Computed values

CoGeTe (Pbca); vdW-DF3-opt1; calculated gap between the highest occupied and lowest unoccupied levels 0.041 eV
MoS2Cl3 (P21/c), neutral Mo-on-Cl antisite (site 3 of 3), 24-atom cell; LDA (remark: doubtful: the moment doesn't fit the electron count, so bands are partly filled on this k-mesh); calculated gap between the highest occupied and lowest unoccupied levels 0.000 eV
Sn3GeS3Se5 (P3m1), neutral Se vacancy (site 3 of 5), 48-atom cell; ωB97X (remark: doubtful: the run may have ended in a false, metastable or unconverged electronic or spin state); calculated gap between the highest occupied and lowest unoccupied levels 0.000 eV; M_tot per cell 0.500 Bohr magnetons; largest atomic spin magnetic moment 0.051 Bohr magnetons
SnBiSe (P3m1), neutral B interstitial (B_{i}), 24-atom cell; BEEF-vdW; calculated gap between the highest occupied and lowest unoccupied levels 0.000 eV
wolframite NiWO4, P substituting for O (P_{O}) (next to 1 Ni and 2 W), 1 in 16; HSE06 (remark: not the ground state); calculated gap between the highest occupied and lowest unoccupied levels 1.191 eV; M_tot per cell 7 Bohr magnetons; largest atomic spin magnetic moment 1.740 Bohr magnetons
In4Al3As4Sb3 (Imm2), neutral Sb-on-As antisite (site 1 of 4), 28-atom cell; PBEsol; calculated gap between the highest occupied and lowest unoccupied levels 0.146 eV
Ca3SiO (Imma), Pd substituting for Ca (Pd_{Ca}) (10-fold site), 1 in 18; PBEsol; calculated gap between the highest occupied and lowest unoccupied levels 0.000 eV
Sc4InAlN6 (P3m1), Hg substituting for In (Hg_{In}), 1 in 4; DD-RSH-CAM; calculated gap between the highest occupied and lowest unoccupied levels 0.000 eV
Cd4Zn4Se7Te (P3m1); PBEsol; calculated gap between the highest occupied and lowest unoccupied levels 0.000 eV
zinc blende BeS, Br substituting for S (Br_{S}), 6.25% Br; PBE0; calculated gap between the highest occupied and lowest unoccupied levels 0.000 eV
pyrite-type PbO2, Rh substituting for Pb (Rh_{Pb}), 1 in 8; r2SCAN (remark: doubtful: the moment doesn't fit the electron count, so bands are partly filled on this k-mesh); calculated gap between the highest occupied and lowest unoccupied levels 0.000 eV
Y2VO5 (C2/c), S substituting for O (S_{O}) (site 2 of 5), 1 in 20; r2SCAN+D3(BJ); calculated gap between the highest occupied and lowest unoccupied levels 0.483 eV
H2VSeO5 (P-1); HSE06+D3(BJ); calculated gap between the highest occupied and lowest unoccupied levels 3.319 eV; largest atomic spin magnetic moment 1.069 Bohr magnetons
wurtzite MgTe, Ir substituting for Mg (Ir_{Mg}), 4.17% Ir; PBEsol; calculated gap between the highest occupied and lowest unoccupied levels 0.509 eV
H4CoO2Br2 (C2/m), I substituting for Br (I_{Br}), 1 in 6; HSE06; calculated gap between the highest occupied and lowest unoccupied levels 3.736 eV; M_tot per cell 9 Bohr magnetons; largest atomic spin magnetic moment 2.675 Bohr magnetons
GaAl3As4 (P3m1), neutral As vacancy (site 4 of 8), 64-atom cell; PBEsol (remark: doubtful: the moment doesn't fit the electron count, so bands are partly filled on this k-mesh); calculated gap between the highest occupied and lowest unoccupied levels 0.000 eV